Compound  Space group  Case  Functional  Remark  Result
clean Ir(111)  -  ordered monolayer of the carboxylic acid C8H8O2 (R-COOH → RCOO* + ½ H2, R = benzyl), 5.24 molecules per square nanometre, with 2 in the computational cell  optB88-vdW on rev-vdW-DF2 geometries  not checked against measurements; a thicker slab probably binds a little more strongly  reaction energy per molecule (from the uncoated surface and the gas, negative if favourable) -1.19 eV
2H-MoTe2  P63/mmc  Sr on Mo's site  r²SCAN+rVV10 with HSE06 band edges  not converged with the cell's size  zero phonon line (electron capture at charge 0) 0.79 eV; relaxation energy (electron capture at charge 0) 0.06 eV; emission width at 300 K (electron capture at charge 0) 0.13 eV
CuCl2(001)  -  reaction Cu(Me2amd)* + Cl* + H(Me2amd)(g) → Cu(Me2amd)2* + HCl(g) (Me2amd = N,N'-dimethylacetamidinate) at a top Cu atom (originally bonded to 4 Cl), 1.67 nm² cell  RPBE//r²SCAN+rVV10  not checked against measurements; a ligand is more a radical than an anion; a lower magnetic state may exist; a state is an ion pair, not a neutral adsorbed molecule; a state may be metastable; an electron also moves, which the equation doesn't show; its electronic state is in doubt  reaction energy of the ligand's uptake -0.03 eV
nitrogen vacancy with an added hydrogen atom near the interface of Si3N4 deposited on the polar faces of GaN  -  Si3N4/GaN interface 1, gallium-polar (0001) orientation of the GaN, 1.4 Å into the GaN  r2SCAN  one site in one model; the passivant doesn't stay bonded at the defect; its depth differs with its charge; not checked against measurements  passivation reaction energy (negative if exothermic) exchanging atoms with H2 molecules (Fermi level at mid-gap of GaN) -0.42 eV
electron-impact appearance of GeH3⁺ from gaseous GeH3(hmds), with neutral hmds and 2 e⁻ as co-products  -  hmds: bis(trimethylsilyl)amido  r²SCAN-D4//ωB97X-D3(BJ)  not checked against measurements  thermochemical threshold energy at 0 K 11.64 eV
protonolysis reaction In(CH3)Cl2(g) + HCl(g) → InCl3(g) + CH4(g)  -  -  PBE0-D3(BJ)//ωB97X-D3(BJ)  -  reaction enthalpy at 298 K -100.9 kJ/mol
ZnO(10-10) (wurtzite, clean surface)  -  surface Zn atom (bonded to H and 2 O; 0.3 Å above the adsorbate-free surface's top heavy atom) beside reacted Si2H6 (split into H4Si2 (on O and Zn) and 2 × H (on Zn)), adsorbate coverage of 0.75 per nm²  r²SCAN+rVV10  other products may be lower  bond length Zn-H 1.53 Å; shortest bond length Zn-O 1.98 Å; longest bond length Zn-O 1.99 Å
cubic titanium carbide (TiC)  #225  vacancy-mediated migration of iron, Ti-site substitutional–vacancy pair, vacancy also on the Ti site  r2SCAN  this method missed its lab check; an upper bound; a lower path may be missing  activation energy of diffusion at a fixed vacancy concentration 5.52 eV
monoclinic HfO2  P21/c  Si on Hf's site next to Si on Hf's site, charge +1, spin 1/2, about C1 symmetry, nucleus: O with 3 Hf at 2.02 to 2.17 Å, 4.8 Å from the atom with the most spin  DD-PBE0 on HSE06 geometries  -  isotropic ¹⁷O hyperfine coupling a -4.01 MHz; axial ¹⁷O hyperfine coupling b (A∥ = a + 2b) -3.64 MHz; net spin on the atom (in its Voronoi cell) 0.020 electrons
cubic tantalum (Ta)  #229  one bromine atom captured by a single vacancy  r2SCAN  not checked against measurements  log10 of the vacancies per host atom needed to trap half of the Br (100 °C) -66.4; log10 of the vacancies per host atom needed to trap half of the Br (400 °C) -37.6; log10 of the vacancies per host atom needed to trap half of the Br (800 °C) -24.3
superlattice of alternating (001) layers of perovskite SrTiO3 and SrZrO3  -  3/1 period, free-standing, monoclinic Pc, apc ≤ bpc, one domain at 0 K, constant strain  PBEsol  the same calculation in r2SCAN+rVV10 missed its lab check; the cell is polar, so this may be a frozen ferroelectric's response; omits the quantum motion that keeps real SrTiO3 non-polar  permittivity between fields of ±1 MV/cm (normal to the layers) 96.9; polarization induced by 1 MV/cm (normal to the layers, in the stiffer sense) 8.19 μC/cm²; energy density stored at 1 MV/cm (normal to the layers, in the stiffer sense) 3.98 J/cm³; polarization induced by 1 MV/cm (normal to the layers, in the softer sense) 8.80 μC/cm²; energy density stored at 1 MV/cm (normal to the layers, in the softer sense) 4.36 J/cm³
amorphous In-Zn-O with In:Zn = 1:5  -  O atom (bonded to 2 In and 1 Zn; 2.64 Å from the defect) at interstitial H (charge -1; as H on metal; nearest metals Zn at 1.7 Å, Zn at 1.7 Å, Zn at 2.6 Å, In at 2.6 Å and In at 3.3 Å)  r2SCAN  not checked against measurements; a learned potential made the glass; usually not the lowest form at this charge; without the cell's charged background, about 0.2 eV higher per unit of positive charge; with the core hole its sign may differ  initial-state O 1s binding-energy shift (relative to its element's mean in the defect-free film) -0.45 eV; initial-state O 1s binding-energy shift (relative to the same atom without the defect) 0.12 eV
reaction Mo(CH2CHCH2)Cp(CO)2* → Mo(CH2CCH2)Cp(CO)2* + H* on Mo(321) precovered with 10.8 H per nm²  -  A = 1.67 nm²  harmonic transition-state theory on optB88-vdW//rev-vdW-DF2  the same calculation in rev-vdW-DF2 missed its lab check on clean surfaces' barriers; an adsorbate's ring lies on the surface, and has nearly left its metal; the barrier may be too low, as DFT didn't follow the whole path; may be too fast, as any rise to the separated fragments isn't counted  log10 of the forward rate constant in s⁻¹ (200 °C) 13.0; log10 of the forward rate constant in s⁻¹ (300 °C) 13.1; log10 of the forward rate constant in s⁻¹ (400 °C) 13.1
protonolysis reaction Al(CH3)3(g) + PH3(g) → Al(CH3)2(PH2)(g) + CH4(g)  -  -  transition-state theory with Eckart tunneling on CCSD(T)//ωB97X-D3(BJ)  the same calculation in ωB97M-V missed its lab check on rates  log10 of the rate constant in cm³ molecule⁻¹ s⁻¹ (100 °C, high-pressure limit) -26.3; log10 of the rate constant in cm³ molecule⁻¹ s⁻¹ (200 °C, high-pressure limit) -23.6; log10 of the rate constant in cm³ molecule⁻¹ s⁻¹ (300 °C, high-pressure limit) -21.8; log10 of the rate constant in cm³ molecule⁻¹ s⁻¹ (400 °C, high-pressure limit) -20.4
Y single atom on freestanding graphene with a one-hexagon pore whose 6 edge atoms are singly passivated by F  -  -  r²SCAN+rVV10  not checked against measurements; a trap on the path costs more to leave; leaving the opening costs more  barrier to pass through the sheet from where it lands 0.29 eV
gas-phase reaction BMe2(SiH3) → BMe(SiH3) + Me  -  -  a collision-limit estimate on ωB97M-V//PBE0-D3(BJ)  not checked against measurements  log10 of an upper bound on the high-pressure rate constant in s⁻¹ (200 °C) -28.0; log10 of an upper bound on the high-pressure rate constant in s⁻¹ (300 °C) -19.9; log10 of an upper bound on the high-pressure rate constant in s⁻¹ (400 °C) -14.2
antiparallel bilayer of WS2 on MoS2 sliding from AbA BaB to AbA CbC stacking  -  registry given bottom first, anions in caps, strained to a shared lattice constant a  rev-vdW-DF2  not checked against measurements  peak interlayer shear stress (out of AbA BaB stacking) 599 MPa
Co  P63/mmc  in tension along [10-10], other stresses relaxed  r2SCAN  past the first instability in PBEsol  true tensile stress (at 12.5% tensile strain) 19.6 GPa; true tensile stress (at 13.1% tensile strain) 19.8 GPa; true tensile stress (at 13.8% tensile strain) 20.1 GPa; true tensile stress (at 14.4% tensile strain) 20.4 GPa; true tensile stress (at 15% tensile strain) 20.8 GPa; true tensile stress (at 15.6% tensile strain) 21.1 GPa
Ga7AlAs8  F-43m  Ta on Ga's site, an ordered alloy, on the 4a site with 4 As neighbours at a mean 2.46 Å  r²SCAN with HSE06 band edges  such peaks were too low in GaN  emission peak if radiative (electron capture at charge +1) 0.79 eV
gas-phase oxidative addition of HI to Pt(PF3)3 to form PtHI(PF3)3  -  -  ωB97X-D3(BJ)  the path may end in a higher isomer of the product  I-H distance (broken bond, in the product) 4.25 Å; I-H Mayer bond order (broken bond, in the product) 0.12; Pt-I distance (new bond in the product) 2.68 Å; Pt-I Mayer bond order (new bond in the product) 0.55; Pt-H distance (new bond in the product) 1.57 Å; Pt-H Mayer bond order (new bond in the product) 0.78
amorphous In-Ga oxide (In:Ga = 1:2)  -  H atom (of a hydroxyl; nearest O at 0.984 and 1.84 Å; its O has In at 2.22 Å (which has 6 O), In at 2.24 Å (7 O), In at 2.35 Å (6 O)) at interstitial H (charge +1; as a hydroxyl; nearest metals Ga at 2.4 Å, In at 2.6 Å, In at 2.7 Å, In at 2.9 Å and Ga at 3.1 Å)  LAK on r²SCAN geometries  such values missed their lab check, which had only other elements; a learned potential made the glass  quadrupole coupling C_Q of ²H 0.232 MHz; field-gradient asymmetry η 0.05
gaseous MoC4F6O4 in the saturated vapor over solid Mo2(O2CCF3)4  -  P-1 molecular crystal with 1 formula unit in the primitive unit cell  r²SCAN+rVV10//rev-vdW-DF2  the same calculation in rev-vdW-DF2 missed its lab check on differences between like compounds; melting and decomposition are ignored; a very soft mode may overstate the entropy and pressure  mole fraction (at the temperature where the vapor pressure is 1 Torr) 1.7e-21
unsupported (010) nanosheet comprising 6 cationic layers of m-ZrO2 (P21/c)  -  27 Å² surface cell, 2 H2O added to each of the top and bottom faces  r²SCAN+rVV10  not checked against measurements  mean bond length of O bound to 3 cations (at the surface) 2.12 Å; mean Bader charge of O bound to 3 cations (at the surface) -1.31 e; mean bond length of OH bound to 1 cation (at the surface) 2.12 Å; mean Bader charge of OH bound to 1 cation (at the surface) -0.70 e; mean bond length of OH bound to 2 cations (at the surface) 2.15 Å; mean Bader charge of OH bound to 2 cations (at the surface) -0.68 e
Ta(CH3)Cl2F2···HF precursor complex on the gas-phase protolysis pathway to TaCl2F3 + CH4  -  singlet spin state  PBE0-D3(BJ)//ωB97X-D3(BJ)  not checked against measurements  enthalpy at 298 K relative to the separated reactants -14.8 kJ/mol